Substitutional Au on the Pt site in C15 CaPt₂ (25% Au-doped) was studied in PBEsol, where its density of electronic states g(E) within roughly 0.4 eV on either side of the Fermi level equals 0.501 states/eV per atom.